First-principles data

Calculations on RaSnF6 (R-3) (at 6 GPa) with r2SCAN+D3(BJ) yield a lowest optical phonon frequency at Γ (imaginary shown as negative) of 110.3 cm⁻¹, a relative permittivity ε_r (electronic contribution, averaged over directions) of 2.463, a n_∞ (orientational average) of 1.569 and a n_e − n_o of 0.029.